Calculated properties

1. triclinic C$_{7}$H$_{11}$NO$_{4}$S [P-1, #2]: r2SCAN+rVV10 S quadrupolar coupling magnitude 1.65 MHz, highest-frequency S NQR line 0.921 MHz
2. Mg2Ni3P [P63/mmc]: r2SCAN meta-GGA Ni quadrupolar coupling magnitude 15.0 MHz, highest-frequency Ni NQR line 7.98 MHz, principal EFG component V$_{zz}$ at the P site -2.25 ×10²¹ V/m², asymmetry parameter of the electric field gradient at P 0.00
3. tetragonal HfPd$_{9}$Ta$_{2}$ [I4/mmm, #139]: r2SCAN meta-GGA Ta quadrupolar coupling magnitude 705 MHz, highest-frequency Ta NQR line 151 MHz
4. trigonal F$_{6}$NaPtRb [P312, #149]: r2SCAN meta-GGA Na quadrupolar coupling magnitude 1.89 MHz, highest-frequency Na NQR line 0.946 MHz, principal EFG component V$_{zz}$ at the F site 21.1 ×10²¹ V/m², asymmetry parameter of the electric field gradient at F 0.07
5. BaSrH2F6 [C2/c]: r2SCAN meta-GGA Sr quadrupolar coupling magnitude 29.9 MHz, highest-frequency Sr NQR line 4.89 MHz, principal EFG component V$_{zz}$ at the H site 1.20 ×10²¹ V/m², asymmetry parameter of the electric field gradient at H 0.06, H quadrupolar coupling magnitude 0.083 MHz, highest-frequency H NQR line 0.063 MHz
6. CaTi2O4-type Cr$_{2}$MgO$_{4}$: r2SCAN+U Cr quadrupolar coupling magnitude 13.0 MHz, highest-frequency Cr NQR line 6.48 MHz
7. monoclinic CoF$_{5}$Zn [C2/c, #15]: r2SCAN+U Co quadrupolar coupling magnitude 175 MHz, highest-frequency Co NQR line 36.8 MHz
8. hexagonal AuInMg [P-62m, #189]: r2SCAN meta-GGA In quadrupolar coupling magnitude 185 MHz, highest-frequency In NQR line 30.7 MHz
9. orthorhombic CrGdS$_{3}$ [Pnma, #62]: r2SCAN meta-GGA Cr quadrupolar coupling magnitude 7.75 MHz, highest-frequency Cr NQR line 4.15 MHz
10. Ba2SrGa2 [Immm]: r2SCAN meta-GGA Sr quadrupolar coupling magnitude 66.1 MHz, highest-frequency Sr NQR line 10.8 MHz, principal EFG component V$_{zz}$ at the Ga site 9.32 ×10²¹ V/m², asymmetry parameter of the electric field gradient at Ga 0.37, Ga quadrupolar coupling magnitude 38.5 MHz, highest-frequency Ga NQR line 19.7 MHz
11. tetragonal Al$_{4}$Mo$_{2}$Zr [I4/mmm, #139]: r2SCAN meta-GGA Mo quadrupolar coupling magnitude 5.84 MHz, highest-frequency Mo NQR line 1.75 MHz, principal EFG component V$_{zz}$ at the Al site -2.91 ×10²¹ V/m², asymmetry parameter of the electric field gradient at Al 0.12, Al quadrupolar coupling magnitude 10.3 MHz, highest-frequency Al NQR line 3.09 MHz
12. hexagonal BLa$_{3}$O$_{9}$Te [P6$_{3}$, #173]: r2SCAN meta-GGA B quadrupolar coupling magnitude 2.62 MHz, highest-frequency B NQR line 1.31 MHz, principal EFG component V$_{zz}$ at the Te site -1.59 ×10²¹ V/m², asymmetry parameter of the electric field gradient at Te 0.00
13. LiBrF6 [C2/m]: r2SCAN+rVV10 Br quadrupolar coupling magnitude 34.8 MHz, highest-frequency Br NQR line 17.8 MHz
14. rhombohedral La$_{2}$MnO$_{6}$Zn [R-3, #148]: r2SCAN+U Zn quadrupolar coupling magnitude 2.61 MHz, highest-frequency Zn NQR line 0.784 MHz, principal EFG component V$_{zz}$ at the Mn site 0.39 ×10²¹ V/m², asymmetry parameter of the electric field gradient at Mn 0.00, Mn quadrupolar coupling magnitude 3.08 MHz, highest-frequency Mn NQR line 0.924 MHz
15. tetragonal BaIr$_{2}$Mg$_{2}$ [I4/mmm, #139]: r2SCAN meta-GGA Mg quadrupolar coupling magnitude 4.40 MHz, highest-frequency Mg NQR line 1.32 MHz
16. CaPd4Ga8 [I4/mmm]: r2SCAN meta-GGA Pd quadrupolar coupling magnitude 62.2 MHz, highest-frequency Pd NQR line 18.5 MHz
17. tetragonal AuLa$_{2}$Pd$_{2}$ [P4/mbm, #127]: r2SCAN meta-GGA Pd quadrupolar coupling magnitude 182 MHz, highest-frequency Pd NQR line 52.8 MHz
18. rhombohedral Ag$_{3}$Cs$_{2}$P$_{2}$Rb [R-3m, #166]: r2SCAN+rVV10 Rb quadrupolar coupling magnitude 10.2 MHz, highest-frequency Rb NQR line 5.09 MHz, principal EFG component V$_{zz}$ at the Ag site -22.8 ×10²¹ V/m², asymmetry parameter of the electric field gradient at Ag 0.15, principal EFG component V$_{zz}$ at the P site 0.57 ×10²¹ V/m², asymmetry parameter of the electric field gradient at P 0.00
19. monoclinic F$_{4}$Li$_{2}$Zn [C2/m, #12]: r2SCAN meta-GGA Zn quadrupolar coupling magnitude 9.36 MHz, highest-frequency Zn NQR line 2.70 MHz
20. trigonal CuGa$_{2}$Rh$_{3}$ [P-3m1, #164]: r2SCAN meta-GGA Ga quadrupolar coupling magnitude 5.18 MHz, highest-frequency Ga NQR line 2.59 MHz
21. tetragonal MoNi$_{9}$Ti$_{2}$ [P4/mmm, #123]: r2SCAN meta-GGA Mo quadrupolar coupling magnitude 1.16 MHz, highest-frequency Mo NQR line 0.348 MHz
22. tetragonal AlCsSi [P4/nmm, #129]: r2SCAN+rVV10 Al quadrupolar coupling magnitude 1.30 MHz, highest-frequency Al NQR line 0.391 MHz, principal EFG component V$_{zz}$ at the Si site -1.53 ×10²¹ V/m², asymmetry parameter of the electric field gradient at Si 0.03
23. monoclinic Ca$_{2}$Cu$_{2}$Si [C2/c, #15]: r2SCAN meta-GGA Cu quadrupolar coupling magnitude 46.8 MHz, highest-frequency Cu NQR line 23.4 MHz, principal EFG component V$_{zz}$ at the Si site -1.09 ×10²¹ V/m², asymmetry parameter of the electric field gradient at Si 0.23
24. hexagonal Cu$_{3}$Pt$_{2}$Sr [P6/mmm, #191]: r2SCAN meta-GGA Cu quadrupolar coupling magnitude 29.2 MHz, highest-frequency Cu NQR line 14.6 MHz